DFT results

intermetallic LaPd₄Al (Cmmm), neutral missing La atom (VLa), 36-atom supercell, referenced to the pure elements / r2SCAN+SOC (remark: doubtful: it includes the strain energy of another functional's geometry) / formation energy: 4.77 eV
lutetium aluminum niobium oxide (Lu₂AlNbO₇) (Cm), neutral Nb interstitial (Nbᵢ), 33-atom supercell, referenced to the pure elements / DFT-HSE06 / formation energy: 4.08 eV
intermetallic BaPt₂Zn₂ (I4/mmm), neutral H at an interstitial site (Hᵢ), 25-atom supercell, referenced to the pure elements / DFT-HSE06 (remark: doubtful: it includes the strain energy of another functional's geometry) / formation energy: -0.15 eV
yttrium scandium gallium nitride (YScGa₂N₄) (P2/m), neutral missing N atom (VN) (next to 3 Ga, 1 Sc and 2 Y), 32-atom supercell, referenced to the pure elements / PET-OMat-S+D3(BJ) (machine-learned potential) / formation energy: 2.72 eV
MgPbSSe (P2/m), neutral Pb-on-S antisite (PbS), 32-atom supercell, referenced to the pure elements / PET-OMat-S (machine-learned potential) / formation energy: 3.43 eV
Pt5Se9Te (P3m1), neutral Se vacancy (site 6 of 9), 60-atom cell, from the pure elements / DFT-r2SCAN (remark: doubtful: it includes the strain energy of another functional's geometry) / formation energy: 1.83 eV
lanthanum yttrium sulfide (La₃Y₅S₈) (R-3m), neutral H at an interstitial site (Hᵢ), 32-atom supercell, referenced to the pure elements / SevenNet-l3i5 (machine-learned potential) / formation energy: -0.30 eV
rubidium iridium oxide (Rb₄IrO₄) (C2/m), neutral missing Rb atom (VRb) (4-fold site), 36-atom supercell, referenced to the pure elements / DFT-HSE06 (remark: doubtful: it includes the strain energy of another functional's geometry) / formation energy: 2.03 eV
Pb₇Se₆Te (R-3m), neutral missing Pb atom (VPb) (site 3 of 4), 42-atom supercell, referenced to the pure elements / SevenNet-l3i5 (machine-learned potential) / formation energy: 1.19 eV
GeSi₁₁ (C222), neutral missing Si atom (VSi) (site 3 of 5), Ge-rich limit, 24-atom supercell / DFT-HSE06 (remark: doubtful: it includes the strain energy of another functional's geometry) / formation energy: 3.99 eV
BaIn2S2Se2 (Cccm), neutral Ba-on-In antisite, 28-atom cell, from the pure elements / optB88-vdW (remark: doubtful: it includes the strain energy of another functional's geometry) / formation energy: -1.33 eV
Zr₂PtPdCu₂In₂ (P-4m2), neutral missing In atom (VIn), 32-atom supercell, referenced to the pure elements / BLYP (remark: doubtful: it includes the strain energy of another functional's geometry) / formation energy: 0.32 eV
Ta3NbW2Ru2 (Pmm2), neutral Ta vacancy (site 2 of 3), 32-atom cell, from the pure elements / optB88-vdW (remark: doubtful: it includes the strain energy of another functional's geometry) / formation energy: 3.76 eV
SnSi₃C (Cm), neutral missing Si atom (VSi) (site 4 of 6), 30-atom supercell, referenced to the pure elements / DFT (LDA) (remark: doubtful: this method may have relaxed the cell to another structure than the given one) / formation energy: -1.03 eV
Pb4S3Se (Cmmm), neutral O interstitial, 32-atom cell, from the pure elements / DFT-PBEsol / formation energy: -0.36 eV
Ga₅AlN₄As₂ (Cm), neutral missing Ga atom (VGa) (site 3 of 5), 36-atom supercell, referenced to the pure elements / MACE-MPA-0 (machine-learned potential) / formation energy: 2.38 eV
barium palladium silver antimonide (Ba₂PdAg₃Sb₄) (P-4m2), neutral missing Ba atom (VBa), 30-atom supercell, referenced to the pure elements / PET-OMAD-S (machine-learned potential) / formation energy: 3.61 eV
Sb₆S₄Te₅, neutral missing Sb atom (VSb) (site 5 of 6) in a sheet, 30-atom supercell, referenced to the pure elements / DFT (LDA) (remark: doubtful: it includes the strain energy of another functional's geometry) / formation energy: 1.70 eV
barium gallium silicide (Ba₂Ga₃Si) (Fmmm), neutral Ga-on-Si antisite (GaSi), 24-atom supercell, referenced to the pure elements / DFT-HSE06 (remark: doubtful: it includes the strain energy of another functional's geometry) / formation energy: 0.13 eV
intermetallic Zr₃Fe₂Rh (P4/mmm), neutral missing Zr atom (VZr) (next to 8 Fe and 6 Zr), 24-atom supercell, referenced to the pure elements / PET-OMat-S (machine-learned potential) / formation energy: 3.33 eV
platinum silver silicide (Pt₅AgSi) (P4/mmm), neutral missing Si atom (VSi), 28-atom supercell, referenced to the pure elements / DFT-HSE06 (remark: doubtful: it includes the strain energy of another functional's geometry) / formation energy: 4.28 eV
magnesium chromium telluride (MgCr₂Te₄) (Fd-3m), neutral Mg-on-Cr antisite (MgCr), 28-atom supercell, referenced to the pure elements / DFT-HSE06 (remark: doubtful: it includes the strain energy of another functional's geometry) / formation energy: 0.08 eV
lanthanum rhodium gallium germanide (LaRh₂GaGe) (I4mm), neutral missing La atom (VLa), 25-atom supercell, referenced to the pure elements / DFT-HSE06 (remark: doubtful: it includes the strain energy of another functional's geometry) / formation energy: 4.43 eV
Ga₄AlP₃As₂ (Cm), neutral Al-on-As antisite (AlAs) (next to 2 Al and 2 Ga), 30-atom supercell, referenced to the pure elements / DFT-r2SCAN / formation energy: 3.65 eV
Hg5O4Br2 (Ibam), neutral Hg vacancy (site 2 of 3), 44-atom cell, from the pure elements / DFT-HSE06 (remark: doubtful: it includes the strain energy of another functional's geometry) / formation energy: 4.36 eV
lanthanum indium oxide (La₉In₃O₂) (P-3m1), neutral missing O atom (VO), 28-atom supercell, referenced to the pure elements / r2SCAN+rVV10 / formation energy: 6.58 eV
CaV4O8 (P1), neutral O vacancy (site 7 of 8), 26-atom cell, from the pure elements / DFT-HSE06 (remark: doubtful: it includes the strain energy of another functional's geometry) / formation energy: 3.73 eV
intermetallic Sc₄Pd₂NiZn (R-3m), neutral missing Ni atom (VNi), 32-atom supercell, referenced to the pure elements / DFT-PBEsol / formation energy: 1.33 eV
Zr3FeAl3Si2 (P31m), neutral Fe-on-Zr antisite, 27-atom cell, from the pure elements / DFT-r2SCAN (remark: doubtful: the cells may be in different spin or electronic states, so their differences needn't come from the stated change) / formation energy: 2.28 eV
molybdenum manganese gallium carbide (Mo₃MnGa₂C₂) (P3m1), neutral N at an interstitial site (Nᵢ), 32-atom supercell, referenced to the pure elements / BEEF-vdW (remark: doubtful: it includes the strain energy of another functional's geometry) / formation energy: 1.11 eV
BaRu₂BP (I4mm), neutral O at an interstitial site (Oᵢ), 25-atom supercell, referenced to the pure elements / DFT-r2SCAN / formation energy: -3.69 eV
intermetallic Ti₆IrPd (Pm-3), neutral Pd-on-Ti antisite (PdTi), 32-atom supercell, referenced to the pure elements / DFT-r2SCAN / formation energy: -0.93 eV